Calculated properties

CCSD(T)//ωB97X-D3(BJ) run on gaseous NiHF, name: fluorohydridonickel (remark: not checked against measurements; not a one-electron transition, so may not be a spectrum's first strong band) finished: VIE = 11.73 eV
DD-PBE0 run on H interstitial in amorphous In-Ga-O (In:Ga = 1:1), N = 180 atoms, sample 3, E_F − E_CBM = 0, with respect to ½H2 (remark: a learned potential made the glass; the activation energy is too high, to judge by measurements) finished: combined formation (lowest) and long-range migration energy, E_f + E_b, in the +1 charge state = 0.79 eV
RPBE//r²SCAN+rVV10 run on hydroxylated monoclinic ZrO2(-111) with a bridging OH coverage of 4.5 per nm², in which 0.8 OH per nm² have been replaced by F, reaction OH(surface) + 1/2 F2(g) → F(surface) + 1/2 O2(g) + 1/2 H2(g), cell area 1.33 nm² (remark: not checked against measurements) finished: mean differential reaction energy over the range from zero to this coverage = -1.10 eV
ωB97M-V//r²SCAN+rVV10 run on a-Si3N4 slab terminated by NH2 (4.3 nm⁻²) and NH (4.3 nm⁻²), reaction [C4H10O3Si]H* + HfCp(NMe2)3 → [C4H10O3Si]Hf(C5H5)(NMe2)2* + HNMe2 (HfCp(NMe2)3 = (cyclopentadienyl)tris(dimethylamido)hafnium) at a full inhibitor layer of butyltrihydroxysilane (bound by Si(nBu)(OH)3 + NH2* → SiC4H11O3* + NH3; 3.4 per nm²), supercell area of 1.16 nm² (remark: not checked against measurements; its edge-sharing tetrahedra may be unusually reactive; one patch of a glass that a learned potential made; the separated products may be too high; the slab has a lower form) finished: overall energy change of reaction from isolated reactants to isolated products = -0.96 eV
scalar-relativistic CCSD(T) run on an isolated pair of neutral Cl and Br atoms, lowest electronic state found, relative to the separate atoms (remark: not checked against measurements) finished: pair potential V(r) at r = 0.9 Å = 170.5 eV, pair potential V(r) at r = 1 Å = 112.7 eV, pair potential V(r) at r = 1.1 Å = 72.99 eV, pair potential V(r) at r = 1.2 Å = 46.14 eV, pair potential V(r) at r = 1.3 Å = 28.38 eV, pair potential V(r) at r = 1.4 Å = 16.78 eV
HSE06 on r²SCAN geometries run on amorphous InGaZnO4 quenched at 3 K/ps, O atom (neighbours Ga at 1.86 Å (which has 5 O), In at 2.10 Å (5 O), In at 2.10 Å (5 O); 2.57 Å from the defect) at an O vacancy (charge 0; the missing O was bonded to 3 In and 1 Zn; nearest metals In at 1.4 Å, In at 2.0 Å, In at 2.7 Å, Zn at 2.7 Å and Ga at 3.1 Å) (remark: such values missed their lab check; a learned potential made the glass; it may ionize in a larger cell) finished: NQCC C_Q for ¹⁷O = 5.86 MHz, electric field gradient asymmetry parameter = 0.17
transition-state theory on HSE06-D3(BJ)//r²SCAN+rVV10 with a ωB97M-V cluster correction run on Si0.5Ge0.5(100) with coadsorbed OH (on every dimer Si) and H (on every dimer Ge) in an alternating-side pattern along the row, etch step (*Ge)(*GeH)(*Si)Si(OH) + HF(g) → (*Ge)(*Si)SiF(OH) + *GeH2 (HF breaking the Si-Ge dimer bond), attack on the 2.46 Å bond of Si, initial distances to O, Si, Ge and Ge of 1.66, 2.36, 2.40 and 2.46 Å respectively, 1.22 nm² slab cell (remark: r2SCAN+rVV10 missed its lab check on barriers; one random arrangement of the alloy) finished: log₁₀[r(1 Torr, 25 °C)/s⁻¹] for reaction from the gas phase (r per free site) = -15.7, log₁₀[r(1 Torr, 250 °C)/s⁻¹] for reaction from the gas phase (r per free site) = -7.8, log₁₀[r(1 Torr, 600 °C)/s⁻¹] for reaction from the gas phase (r per free site) = -3.5, log10 k (k in s⁻¹, reaction from the adsorbed state, 25 °C) = -14.5, log10 k (k in s⁻¹, reaction from the adsorbed state, 250 °C) = -2.7, log10 k (k in s⁻¹, reaction from the adsorbed state, 600 °C) = 3.5
rev-vdW-DF2 run on the reaction MoH2Cp2* → MoH2(Cp)* + (Cp)* on Mo(110) precovered with 4.6 H per nm², 1.75 nm² cell finished: Mo–C distance in the transition state, breaking bond = 2.94 angstrom, magnitude of the imaginary vibrational wavenumber at the saddle point, slab kept rigid = 101 cm⁻¹, transition-state net Bader charge of the adsorbate = -1.45 e, zero-point vibrational energy correction to the forward reaction barrier = 0.00 eV
RPBE//rev-vdW-DF2 run on elementary step HCHO* → CH2* + O* on the Al-terminated (110) surface of γ-TiAl (remark: a structure isn't fully relaxed; may include the slab's own magnetism) finished: transition-state energy relative to the adsorbed reactant = 0.58 eV, transition-state energy referenced to the vapour-phase reactant = -0.66 eV
DFT-PBEsol run on junction of one Al-terminated and one Al2-terminated θ-CuAl2(110) electrode separated by a layer of Si with an areal density of 8.2 atoms nm⁻², listed in order from bottom to top, close-packed rows aligned in plane (remark: the same calculation in r2SCAN missed its lab check; an idealized interface; the parted faces rebuild) finished: W_sep at the weakest cut = 1.86 J m⁻²
harmonic transition-state theory on RPBE//rev-vdW-DF2 run on PF3* → PF2* + F* on Ru(0001) finished: log10 of the forward rate constant in s⁻¹ at 200 °C = 1.5, log10 of the forward rate constant in s⁻¹ at 300 °C = 3.5, log10 of the forward rate constant in s⁻¹ at 400 °C = 4.9, log10 of the reverse rate coefficient in s⁻¹ per surface site at 300 °C, for unit coverages of the reacting species = 4.1, reactive sticking coefficient at 300 °C (log10) = -3.1
ωB97M-V/SMD//B3LYP-D4 run on the fourth transition state in the aqueous cleavage of the Si-Si bond of SiF3-SiH3 (a cluster model of silicon) by OH⁻, 3 further explicit waters, etchant at 1 mol/L, associative path; at this point: 2 H transfers finished: q_IAO(central Si) = 2.10 e, leaving-silicon IAO charge = -0.29 e
r²SCAN+rVV10 run on (111) face of silicon with one CH3 grafted onto each outermost silicon atom, band of the symmetric C-H stretch of CH3 bonded to Si (9 modes per cell), simulation cell of 1.2 nm² finished: average interatomic distance in the bonds that stretch = 1.093 angstrom, axial component of the bond's Cartesian interatomic force constant = 30.3 eV/Å²
B2GP-PLYP-D3(BJ)//ωB97X-D3(BJ) run on electron-impact cracking of RuOCl gas to RuO⁺ + Cl + 2e⁻ (remark: not checked against measurements; a ground state's spin is unsure) finished: thermodynamic energy threshold E_thr at 0 K = 12.03 eV
DFT-r2SCAN run on α-quartz silicon(IV) oxide (P3_221), pair made of a Zr-on-Si substitution and a F-on-O substitution (ZrSi–FO), charge state -1 (remark: such values missed their lab check) finished: initial-state O 1s core-level binding-energy shift relative to the perfect crystal, averaged over 2 atoms 3.4 Å from the defect center = -0.81 eV, initial-state Si 2p core-level binding energy shift relative to the pristine crystal for an atom 3.4 Å from the defect center = -0.69 eV, initial-state ΔE_B(O 1s), defective minus perfect crystal, for a single atom 3.5 Å from the defect centre (lower signed value of 2 site types there) = -1.33 eV, initial-state O 1s core-level binding energy shift relative to the pristine crystal for an atom 3.5 Å from the defect center (higher value of 2 inequivalent site types at that distance) = -1.17 eV, initial-state O 1s core-level binding energy shift relative to the pristine crystal for an atom 3.6 Å from the defect center = -0.85 eV, initial-state Si 2p core-level binding energy shift relative to the pristine crystal for an atom 3.9 Å from the defect center = -0.68 eV
r²SCAN+rVV10 run on Ca3Ti2O7 (Ruddlesden-Popper), zero-stress Cmc2_1 structure, axes as in the ideal tetragonal RP cell, a ≤ b (remark: not checked against measurements; from finite fields, so perhaps 2-3% low) finished: electronic contribution to the permittivity along a = 4.94, optical dielectric constant along the b axis = 4.94, ε_∞ along c = 4.78